First-principles data

Task: estimate the r²SCAN-D4//ωB97X-D3(BJ) result for the gas-phase dissociative electron attachment e⁻ + MoCpH → MoH + Cp⁻ (remark: not checked against measurements; a ground state's spin is unsure).
Answer: thermochemical threshold energy at 0 K 1.09 eV

Q: What does PBE0-D3(BJ)//ωB97X-D3(BJ) give for the EI fragmentation BCl₂(NH₃) + e⁻ → [NH₃]⁺ + BCl₂ + 2e⁻ (gas phase) (remark: not checked against measurements)?
A: The thermochemical threshold energy at 0 K is 11.19 eV.

Q: What does r²SCAN-D4//ωB97X-D3(BJ) give for the GeH⁻ + I dissociation channel of electron attachment to an isolated GeHI molecule (remark: not checked against measurements)?
A: The thermochemical threshold energy at 0 K is 1.53 eV.

Q: What does r²SCAN-D4//ωB97X-D3(BJ) give for the gas-phase dissociative ionization e⁻ + WOF4(OMe2) → WF4(OMe2)⁺ + O + 2 e⁻ (remark: not checked against measurements)?
A: The thermochemical threshold energy at 0 K is 14.72 eV.

Q: What does PBE0-D3(BJ)//ωB97X-D3(BJ) give for the gas-phase DEA channel Sc(NH₂)₃ + e⁻ → Sc(NH₂)₂⁻ + NH₂ (remark: not checked against measurements)?
A: The thermochemical threshold energy at 0 K is 3.68 eV.

Task: estimate the CCSD(T)//ωB97X-D3(BJ) result for ion-pair production in the gas phase (e + CoH₂ → CoH⁺ + H⁻ + e) (remark: not checked against measurements).
Answer: thermochemical threshold energy at 0 K 9.71 eV

Task: estimate the B2GP-PLYP-D3(BJ)//ωB97X-D3(BJ) result for the gas-phase dissociative electron attachment e⁻ + SeH(OEt) → SeH⁻ + OEt (remark: not checked against measurements; a structure keeps a stray imaginary mode).
Answer: thermochemical threshold energy at 0 K 0.07 eV

Task: estimate the PBE0-D3(BJ)//ωB97X-D3(BJ) result for the gas-phase dissociative ionization e⁻ + SnH3(NMe2) → SnH3 + NMe2⁺ + 2 e⁻ (remark: not checked against measurements; a ground state's spin is unsure; the ion is taken intact, though it has a lower isomer).
Answer: thermochemical threshold energy at 0 K 11.08 eV

Task: estimate the r²SCAN-D4//ωB97X-D3(BJ) result for ion-pair production in the gas phase (e + Ga(O)H → GaH⁺ + O⁻ + e) (remark: not checked against measurements).
Answer: thermochemical threshold energy at 0 K 11.41 eV

Q: What does r²SCAN-D4//ωB97X-D3(BJ) give for the gas-phase dissociative ionization e⁻ + SiH2(OEt)2 → SiH2(OEt)⁺ + OEt + 2 e⁻ (remark: not checked against measurements; a structure keeps a stray imaginary mode)?
A: The thermochemical threshold energy at 0 K is 11.69 eV.

Q: What does B2GP-PLYP-D3(BJ)//ωB97X-D3(BJ) give for the gas-phase DEA reaction IrH(CO)₃ + e⁻ → Ir(CO)₃ + H⁻ (remark: not checked against measurements)?
A: The thermochemical threshold energy at 0 K is 2.79 eV.

Task: estimate the r²SCAN-D4//ωB97X-D3(BJ) result for the gas-phase dissociative ionization e⁻ + CuCl(CNMe) → CuCl + CNMe⁺ + 2 e⁻ (CNMe: methyl isocyanide) (remark: not checked against measurements).
Answer: thermochemical threshold energy at 0 K 13.74 eV

Task: estimate the PBE0-D3(BJ)//ωB97X-D3(BJ) result for the gas-phase ion-pair formation e⁻ + HfEt(NMe2) → HfEt⁺ (rearranged) + NMe2⁻ + e⁻ (remark: not checked against measurements; the spin-orbit correction may lower a closed shell slightly too much).
Answer: thermochemical threshold energy at 0 K 9.69 eV

Q: What does r²SCAN-D4//ωB97X-D3(BJ) give for the gas-phase dissociative electron attachment e⁻ + NbH → Nb + H⁻ (remark: not checked against measurements)?
A: The thermochemical threshold energy at 0 K is 1.92 eV.

Task: estimate the CCSD(T)//ωB97X-D3(BJ) result for the ionizing collision of an electron with a free WS₂ molecule producing WS + S⁺ + 2e (remark: not checked against measurements; a ground state's spin is unsure).
Answer: thermochemical threshold energy at 0 K 15.30 eV

Task: estimate the B2GP-PLYP-D3(BJ)//ωB97X-D3(BJ) result for the gas-phase dissociative electron attachment e⁻ + TaF5(C2H4) → TaF4(C2H4) + F⁻ (remark: not checked against measurements).
Answer: thermochemical threshold energy at 0 K 2.37 eV

Task: estimate the B2GP-PLYP-D3(BJ)//ωB97X-D3(BJ) result for the gas-phase DEA reaction MoF₅ + e⁻ → MoF₄ + F⁻ (remark: not checked against measurements).
Answer: thermochemical threshold energy at 0 K 0.65 eV

Q: What does ωB97M-V//ωB97X-D3(BJ) give for Br-atom loss on electron ionization of gaseous SnBr₂ (products: SnBr⁺ + Br + 2 e⁻) (remark: not checked against measurements)?
A: The thermochemical threshold energy at 0 K is 10.34 eV.

Task: estimate the CCSD(T)//ωB97X-D3(BJ) result for the OH⁻ + Au DEA channel of gaseous Au(OH) (remark: not checked against measurements).
Answer: thermochemical threshold energy at 0 K 0.60 eV

Task: estimate the PBE0-D3(BJ)//ωB97X-D3(BJ) result for the gas-phase dissociative electron attachment e⁻ + MoCpCl → MoCp⁻ + Cl (remark: not checked against measurements).
Answer: thermochemical threshold energy at 0 K 4.31 eV

Task: estimate the B2GP-PLYP-D3(BJ)//ωB97X-D3(BJ) result for the gas-phase dissociative electron attachment e⁻ + ZnMe(OEt) → ZnMe + OEt⁻ (remark: not checked against measurements).
Answer: thermochemical threshold energy at 0 K 2.13 eV

Q: What does CCSD(T)//ωB97X-D3(BJ) give for the gas-phase dissociative ionization e⁻ + HfF2(NMe2) → HfF(NMe2) + F⁺ + 2 e⁻ (remark: not checked against measurements)?
A: The thermochemical threshold energy at 0 K is 23.95 eV.

Q: What does B2GP-PLYP-D3(BJ)//ωB97X-D3(BJ) give for the gas-phase dissociative electron attachment e⁻ + SbH2(SiMe3) → SbH2 + SiMe3⁻ (remark: not checked against measurements)?
A: The thermochemical threshold energy at 0 K is 1.84 eV.

Q: What does B2GP-PLYP-D3(BJ)//ωB97X-D3(BJ) give for fragmentation of a free PbS molecule into Pb⁺ + S⁻ by inelastic electron scattering (remark: not checked against measurements)?
A: The thermochemical threshold energy at 0 K is 8.82 eV.